Calculated properties

Crystal, Symmetry, Functional, Result
Ag2 Al2 Ga1, #166, r2SCAN meta-GGA, electron occupation of the 3p subshell per aluminum atom 2.2; Al 3p-band center vs. EF (occupied states) -4.38 eV
B20 TcSi, -, r2SCAN meta-GGA, electron occupation of the 4d subshell per technetium atom 6.3; Tc 4d-band center vs. EF (occupied states) -2.85 eV; electron occupation of the 3p subshell per silicon atom 2.6; Si 3p-band center vs. EF (occupied states) -4.37 eV
Au1 La5 Se4, #71, r2SCAN+rVV10, electron occupation of the 4p subshell per selenium atom 4.4; Se 4p-band center vs. EF (occupied states) -4.25 eV
Ba6Bi3O2, I4/mmm, r2SCAN+rVV10, electron occupation of the 2p subshell per oxygen atom 5.3; O 2p-band center vs. EF (occupied states) -2.24 eV
As4 Pd2 Rh2 Sr3, #164, r2SCAN meta-GGA, electron occupation of the 4p subshell per arsenic atom 4.0; As 4p-band center vs. EF (occupied states) -3.17 eV
Mn1 Nb1 Ti1, #74, r2SCAN meta-GGA, electron occupation of the 3d subshell per titanium atom 2.8; Ti 3d-band center vs. EF (occupied states) -1.26 eV; electron occupation of the 4d subshell per niobium atom 4.5; Nb 4d-band center vs. EF (occupied states) -2.13 eV; electron occupation of the 3d subshell per manganese atom 5.8; Mn 3d-band center vs. EF (occupied states) -2.09 eV
KAuTe3, C2/c, r2SCAN+rVV10, electron occupation of the 3p subshell per potassium atom 6.0; DOS-weighted average of E − E_VBM over occupied K 3p states -14.16 eV; electron occupation of the 5d subshell per gold atom 9.7; DOS-weighted average of E − E_VBM over occupied Au 5d states -3.89 eV; electron occupation of the 5s subshell per tellurium atom 1.9; DOS-weighted average of E − E_VBM over occupied Te 5s states -11.06 eV
Br6 Cs5 Ga1, #12, r2SCAN+rVV10, electron occupation of the 5p subshell per cesium atom 6.0; DOS-weighted average of E − E_VBM over occupied Cs 5p states -7.10 eV; electron occupation of the 4s subshell per gallium atom 2.0; DOS-weighted average of E − E_VBM over occupied Ga 4s states -2.71 eV; electron occupation of the 4p subshell per gallium atom 0.8; electron occupation of the 4p subshell per bromine atom 5.7
InTaO4, Pbcn, r2SCAN meta-GGA, electron occupation of the 2p subshell per oxygen atom 4.9; DOS-weighted average of E − E_VBM over occupied O 2p states -2.31 eV
FrPb2F5, I4/mmm, r2SCAN+rVV10, electron occupation of the 6s subshell per lead atom 1.8; DOS-weighted average of E − E_VBM over occupied Pb 6s states -4.97 eV; electron occupation of the 6p subshell per lead atom 0.8; DOS-weighted average of E − E_VBM over occupied Pb 6p states -3.48 eV; electron occupation of the 2p subshell per fluorine atom 5.7; DOS-weighted average of E − E_VBM over occupied F 2p states -2.69 eV
CaNi2SiAs, I4mm, r2SCAN meta-GGA, electron occupation of the 3d subshell per nickel atom 8.9; Ni 3d-band center vs. EF (occupied states) -2.17 eV; electron occupation of the 3p subshell per silicon atom 3.2; Si 3p-band center vs. EF (occupied states) -3.66 eV; electron occupation of the 4s subshell per arsenic atom 1.7; As 4s-band center vs. EF (occupied states) -11.99 eV
Br5 K1 Li1 Np1, #15, r2SCAN+U, electron occupation of the 3p subshell per potassium atom 6.0; DOS-weighted average of E − E_VBM over occupied K 3p states -13.24 eV; electron occupation of the 6d subshell per neptunium atom 1.7; electron occupation of the 5f subshell per neptunium atom 4.2; DOS-weighted average of E − E_VBM over occupied Np 5f states -0.43 eV; electron occupation of the 4p subshell per bromine atom 5.5
Cu2 Hg1 In2 S5, #8, r2SCAN meta-GGA, electron occupation of the 3d subshell per copper atom 9.7; Cu 3d-band center vs. EF (occupied states) -1.85 eV; electron occupation of the 5d subshell per mercury atom 9.9; Hg 5d-band center vs. EF (occupied states) -7.45 eV; electron occupation of the 5s subshell per indium atom 1.0; In 5s-band center vs. EF (occupied states) -7.40 eV
Ir3 La6 Sb1, #11, r2SCAN meta-GGA, electron occupation of the 5s subshell per antimony atom 1.5; Sb 5s-band center vs. EF (occupied states) -9.06 eV; electron occupation of the 5p subshell per antimony atom 3.7; Sb 5p-band center vs. EF (occupied states) -2.24 eV
Cu4 Zn3, #148, r2SCAN meta-GGA, electron occupation of the 3d subshell per copper atom 9.8; Cu 3d-band center vs. EF (occupied states) -3.32 eV; electron occupation of the 3d subshell per zinc atom 10; Zn 3d-band center vs. EF (occupied states) -7.73 eV
C22H24Cl2N2O4, P-1, r2SCAN+rVV10, electron occupation of the 2p subshell per nitrogen atom 3.5; DOS-weighted average of E − E_VBM over occupied N 2p states -7.34 eV; electron occupation of the 3p subshell per chlorine atom 5.1; DOS-weighted average of E − E_VBM over occupied Cl 3p states -3.61 eV